First-principles data

reaction AlHI* → AlI* + H* on Al-terminated D023-ZrAl₃(110) by optB88-vdW//rev-vdW-DF2 (remark: the same calculation in rev-vdW-DF2 missed its lab check) → activation barrier relative to the adsorbed reactant 0.29 eV
reaction Ti(NH3)CpCl* → Ti(NH3)(Cp)* + Cl* on N/Ti-terminated TiN(100) by rev-vdW-DF2 (remark: this method missed its lab check; the top lies below the separated reactants or products) → activation barrier relative to the adsorbed reactant 0.73 eV
dissociation of adsorbed C2 into 2 C adatoms on Ir(100) by RPBE//rev-vdW-DF2 → activation barrier relative to the adsorbed reactant 1.15 eV
reaction Co(acac)2* → Co(CH3C(O)CHC(CH2)O)(acac)* + H* on Si-terminated CoSi2(111) precovered with 4.7 I per nm², 1.49 nm² cell, acac: acetylacetonate by rev-vdW-DF2 (remark: this method missed its lab check on clean surfaces' barriers; the layer rearranges into a higher form than its reference, and a lower one may exist) → activation barrier relative to the adsorbed reactant 0.61 eV, transition-state energy referenced to the vapor-phase reactant -0.26 eV
the reaction AlHI* → AlH* + I* on Al-terminated Ni2Al3(10-11) by r2SCAN+rVV10//rev-vdW-DF2 (remark: the same calculation in rev-vdW-DF2 missed its lab check; the saddle has no imaginary mode on a rigid slab) → activation barrier relative to the adsorbed reactant 0.25 eV
dissociation of adsorbed MoCl₄ into adsorbed MoCl₃ and Cl on I-covered, Si-terminated tetragonal MoSi₂(112) (5.6 I nm⁻²), slab cell with a surface area of 1.24 nm² by r2SCAN+rVV10//rev-vdW-DF2 (remark: the same calculation in rev-vdW-DF2 missed its lab check on clean surfaces' barriers; the surface itself rearranges; the layer rearranges into a higher form than its reference, and a lower one may exist; the barrier may be too high, as the path starts above the reactants' lowest state; the saddle has no imaginary mode on a rigid slab; the search may have missed a lower arrangement of the layer) → activation barrier relative to the adsorbed reactant 0.77 eV
the reaction IrCl(CO)3* → Ir(CO)3* + Cl* on Al/Ir-terminated IrAl(110) precovered with 5.9 CH3 per nm², 1.02 nm² cell by r2SCAN+rVV10//rev-vdW-DF2 (remark: the same calculation in rev-vdW-DF2 missed its lab check on clean surfaces' barriers; the saddle has no imaginary mode on a rigid slab) → activation barrier relative to the adsorbed reactant 0.52 eV, transition-state energy referenced to the vapor-phase reactant -2.70 eV
reaction I2* → 2 I* on Si-terminated MnP-type RhSi(011) (axes b < a < c) precovered with 8.8 Cl per nm², slab cell with a surface area of 1.58 nm² by rev-vdW-DF2 (remark: this method missed its lab check on clean surfaces' barriers; the saddle has no imaginary mode on a rigid slab) → activation barrier relative to the adsorbed reactant 0.54 eV, transition-state energy relative to the separately adsorbed products 1.83 eV